DFT results

aluminum nitride (AlN), B on the Al site (B(Al)), trigonal C_3v center, charge q = 0 by PBEsol at r2SCAN's lattice -> average distance between the defect B atom and 4 neighboring N atoms 1.664 Å